Formula	Symmetry	Functional	Real part of the relative permittivity at 633 nm	Im(ε) at 633 nm
Zn6Sc2La	P6/mmm	r²SCAN	-7.1	15
Al6NbTi	P4/mmm	r²SCAN	14	23
Sn3FeCa	I4mm	r²SCAN	0.10	26
Hf5GaSn3	P63/mcm	r²SCAN	6.2	19
Be4MoW	P-3m1	r²SCAN	0.67	30
BaNi2In	P63/mmc	r²SCAN	-0.39	12
PdAgAuIn	F-43m	r²SCAN	-9.6	2.0
In2AuZr3	P4/mmm	r²SCAN	0.48	15
PtRu4Y5	P4/mmm	r²SCAN	-3.6	13
NiLaAs2	I-4m2	r²SCAN	3.8	15
Pd3SrAs2	C2/m	r²SCAN	-2.5	9.1
Ga2CuSc3	P4/mmm	r²SCAN	1.8	24
Ca2ScPt3Si4	P-4m2	r²SCAN	-1.7	20
PtRhSb	F-43m	r²SCAN	-5.0	12
Cu5RuSc6	Cmmm	r²SCAN	0.59	11
Cu4Zr2ScSi4	Immm	r²SCAN	9.0	22
Sn2CuAgTe4	Fmm2	r²SCAN+rVV10	7.6	6.9
W3Nb	Fm-3m	r²SCAN	-4.6	23
SnIn4Zn3Ba2	P-4m2	r²SCAN	-1.7	23
Al2Co2Si	P-3m1	r²SCAN	1.8	12
IrNi2Nb	P4/mmm	r²SCAN	7.8	55
NdIr2	Fd-3m	r²SCAN	-13	36
Y2Ni3Al5	Cmc21	r²SCAN	0.34	19
Zn6ScY5	Cmmm	r²SCAN	2.4	17